MgNb4C2 (space group P6_3/mmc) by r2SCAN => mean atomic volume 15.2 Å3/atom
NaPrTe2 (space group I4_1/amd) by G0W0 from r2SCAN (remark: 4f levels left out) => computed QP gap at the G0W0 level 2.21 eV
Ag2MnCrSe4 (space group R3m) by r2SCAN => calculated density 6.17 g/cm^3, E_compound − E_competing phases 31 meV/atom, cohesive energy 3.36 eV per atom, total DOS at the Fermi energy 0.31 per eV per atom
A15 V3Ni, (110) surface by r2SCAN => work function Φ 4.10 eV
double perovskite La2MgHfO6 by HSE06 => computed band gap 6.19 eV
YBiThTe2 (space group R3m) by r2SCAN+D4 => calculated density 7.06 g/cm^3, E_compound − E_competing phases 108 meV/atom
Sc3C2 (space group C2/m), (10-2) surface by r2SCAN => work function Φ 3.53 eV
IrTa3W2CN3 (space group Pmm2) by PBEsol => calculated density 16.78 g/cm^3, E_compound − E_competing phases 78 meV/atom, total DOS at the Fermi energy 0.19 per eV per atom